Computed values

Ba₂Cd₂Se₃SO₁₆ (space group P1) | PBEsol | ΔH_mix relative to BaCdS₂O₈ (R3̄) and BaCdSe₂O₈ (R3̄): 1.801 meV/atom
Ba₂Cd₂SeS₃O₁₆ (space group P1) | PBEsol | ΔH_mix relative to BaCdS₂O₈ (R3̄) and BaCdSe₂O₈ (R3̄): 2.010 meV/atom